Al2 Bi1 Sb1 [I-42d, No. 122], Biᵢ center; r2SCAN+rVV10 with HSE06 band edges (remark: further charges may be stable); transition level above valence band (+3/+2) 0.22 eV; transition level below conduction band (+3/+2) 1.04 eV; transition level above valence band (+2/+1) 0.24 eV; transition level below conduction band (+2/+1) 1.02 eV; transition level above valence band (+1/0) 0.50 eV; transition level below conduction band (+1/0) 0.77 eV
As1 Bi1 O4 [P2₁/c, No. 14], N_O center, site 4e at 0.36 0.6 0.03; r2SCAN with HSE06 band edges; transition level above valence band (+1/0) 1.01 eV; transition level below conduction band (+1/0) 3.81 eV; transition level above valence band (0/-1) 1.58 eV; transition level below conduction band (0/-1) 3.24 eV